thermal ALD of Mo on Mo(110) from Mo(CH2CHCH2)Cp(CO)2, then CH3CH2OH, doses: 10 Pa for 2 s then 100 Pa for 10 s, with 5 s purges by a mean-field microkinetic model on RPBE//rev-vdW-DF2 (worse than guessing on published processes) (remark: this model missed its lab check; the precursor already loosens a ligand as it lands; the model has no sink for the precursor's carbon, so any that stays limits growth; no growth of Mo, with solid C favoured; that may be false, as this functional puts deposition too far uphill) → net per-cycle Mo growth at 100 °C 0.00 atoms/nm², net per-cycle Mo growth at 200 °C 0.00 atoms/nm², net per-cycle Mo growth at 300 °C 0.00 atoms/nm², net per-cycle Mo growth at 400 °C 0.00 atoms/nm²